Computed values

wurtzite AlN (P63mc), Ag on Al's site, charge -1, spin 1/2, about C3v symmetry, nucleus: Al with 4 N at 1.84 to 1.91 Å, 4.97 Å from the atom with the most spin, mean of 3 alike by HSE06 hybrid DFT -> ²⁷Al CQ -3.43 MHz, η_EFG 0.45, ∫(ρ↑ − ρ↓) dV over the atom's Voronoi cell 0.004 electrons, p-projected spin magnetization within the atom's PAW sphere 0.001 electrons, integrated d spin density inside the atomic PAW sphere 0.002 electrons